Computed values

We ran r2SCAN, under hydrostatic pressure on CaSiTeO6 [P312, No. 149] and found that its bulk modulus K under hydrostatic loading is 117 GPa. When the (0001) surface of As3TeSe2 [P-3m1] is calculated with r2SCAN+D4, the γ_surf is 0.14 J/m^2.